[RPBE//rev-vdW-DF2] CO* on Ru(0001), 1.02 nm² of surface per periodic cell (remark: a forced packing, past saturation): average adsorption energy per adsorbate at a coverage of 17.7 nm⁻² (negative if bound) = -0.16 eV